First-principles data

Compound & System & Method & Remark & ²⁹Si HFC A_xx (principal value of smallest magnitude) [MHz] & ²⁹Si hyperfine parameter A_2 (principal values ordered by magnitude) [MHz] & ²⁹Si principal hyperfine coupling constant of largest magnitude [MHz] \\
\hline
c-Si & H_i–O_i center, charge 0, spin 1/2, about Cs symmetry, nucleus: Si with 1 H at 1.72 Å and 3 Si at 2.32 Å, with the most spin & DFT-HSE06 & this charge is never the stable one; probably depends on the cell's size; the isotropic part lacks core polarization & -48.1 & -48.6 & -126 \\